Simulation summary

SrTiO3 (No. 38); PBE+rVV10L; energy difference ΔE with respect to the P4mm phase -0.17 meV per atom
PdSe (No. 84), uniaxial [100] strain of -2%; GGA-PBE; DOS within ~0.4 eV of EF 0.220 states/eV per atom